SOGGA11 gives a neutral As-on-Zr antisite in ordered Hf₀.₅Zr₀.₅TiAs (I4mm, no. 107) (30-atom host supercell) an average DOS within approximately ±0.4 eV of the Fermi level of 0.613 states/eV per atom.
r²SCAN gives SrEuCa12 (R-3) an average DOS within approximately ±0.4 eV of the Fermi level of 1.322 states/eV per atom, a spin polarization near the Fermi level of 17.08 %, a largest on-site spin moment of 7.425 Bohr magnetons and a ΔE_mix vs. R-3 EuCa₆ and R-3 SrCa₆ of -0.964 meV atom⁻¹.
GGA-PBEsol gives substitutional Al on the Fe site (next to 4 Fe and 8 Pt) in Fe₃Pt₅ (C2/c, no. 15) (1-in-12 replacement) an average DOS within approximately ±0.4 eV of the Fermi level of 0.839 states/eV per atom, a spin polarization near the Fermi level of -39.60 %, a total magnetization of the cell of 39.73 Bohr magnetons and a largest on-site spin moment of 3.086 Bohr magnetons.
HSE06 gives substitutional Li on the Ge site (site 2 of 2) in BiGe₂ScSe₅ (P3m1, no. 156) (1-in-8 replacement) an average DOS within approximately ±0.4 eV of the Fermi level of 0.096 states/eV per atom.
r2SCAN+rVV10 predicts that Au substituting for Pt (site 1 of 2) in Pt3Al (I4/mcm) (1 in 24) has an average DOS within approximately ±0.4 eV of the Fermi level of 0.460 states/eV per atom.
r2SCAN+rVV10 gives a neutral Au vacancy (next to 1 In and 8 Mg) in Au₂InMg₃ (Pmc2₁, no. 26) (24-atom host supercell) (remark: doubtful) an average DOS within approximately ±0.4 eV of the Fermi level of 0.289 states/eV per atom.
HSE12 gives B₄UW (Cmmm, no. 65) an average DOS within approximately ±0.4 eV of the Fermi level of 0.227 states/eV per atom, a spin polarization near the Fermi level of -15.56 % and a largest on-site spin moment of 1.611 Bohr magnetons.
r²SCAN predicts that a neutral Ba vacancy in BaLaTe2 (R3m) (28-atom cell) has an average DOS within approximately ±0.4 eV of the Fermi level of 0.529 states/eV per atom.
LDA predicts that Ba₃Ga₃Mn₃Pd₂Pt (Cm, no. 8) has an average DOS within approximately ±0.4 eV of the Fermi level of 0.748 states/eV per atom, a spin polarization near the Fermi level of -28.86 % and a largest on-site spin moment of 3.617 Bohr magnetons.
r²SCAN gives Bi substituting for Sb in Hf4AlC2Sb (P-6m2) (1 in 4) an average DOS within approximately ±0.4 eV of the Fermi level of 0.347 states/eV per atom.
optB88-vdW predicts that Nb substituting for W in W2ReO9 (Cmmm) (1 in 4) has an average DOS within approximately ±0.4 eV of the Fermi level of 0.093 states/eV per atom.
optB88-vdW predicts that substitutional Hg on the Au site in ordered Mg₁.₅Zn₀.₅Au (P4/mmm, no. 123) (1-in-16 replacement) has an average DOS within approximately ±0.4 eV of the Fermi level of 0.285 states/eV per atom.
r²SCAN gives a neutral vanadium-on-Ag antisite in AgPdS₄V₂ (P-3m1, no. 164) (32-atom host supercell) (remark: doubtful) an average DOS within approximately ±0.4 eV of the Fermi level of 0.487 states/eV per atom, a spin polarization near the Fermi level of 13.09 %, a total magnetization of the cell of 3.747 Bohr magnetons and a largest on-site spin moment of 2.791 Bohr magnetons.
r2SCAN+SOC predicts that a neutral Ba-on-Pd antisite in BaPPd (P-6m2, no. 187) (24-atom host supercell) (remark: doubtful) has an average DOS within approximately ±0.4 eV of the Fermi level of 0.335 states/eV per atom.
v2-sregTM gives a neutral Sr vacancy in AlPt₂SrTi (I-4m2, no. 119) (25-atom host supercell) an average DOS within approximately ±0.4 eV of the Fermi level of 0.909 states/eV per atom.
GGA-PBEsol predicts that Al substituting for Ga in MnRh2Ga (P4/mmm) (1 in 8) has an average DOS within approximately ±0.4 eV of the Fermi level of 0.481 states/eV per atom, a spin polarization near the Fermi level of 57.48 %, a total magnetization of the cell of 32.57 Bohr magnetons and a largest on-site spin moment of 3.474 Bohr magnetons.